Computed values

HSE06 hybrid DFT run on Sr3BaN4Cl2 (P1, triclinic) (remark: doubtful: a missing or small moment may come from starting with too little spin, or none) finished: DOS within ~0.4 eV of EF = 0.149 states/eV per atom
r2SCAN+D3(BJ) run on BiYK2S4 (P2/m, monoclinic), [100] axis strained uniaxially by +0.75% finished: V/N = 26.2 Å^3/atom